Simulation summary

* CoSi₂ [Fm3̄m, No. 225], decohesion at a (111) layer of zirconium atoms substituting for cobalt, fluorite-type structure, 2.05 Zr per nm² (1 per 4 primitive surface cells), charge-neutral cell, cleaved between atomic planes 1.53 Å apart, Si-terminated on both sides: r2SCAN+rVV10 on r2SCAN geometries (remark: not checked against measurements) change in the work of rigid separation from the pure host value, per zirconium atom -0.96 eV, critical stress σ_c for rigid cleavage, estimated at the r²SCAN peak-stress opening 29.1 GPa, relative change in peak traction compared with the pure crystal, estimated at the r2SCAN peak opening -8.5 %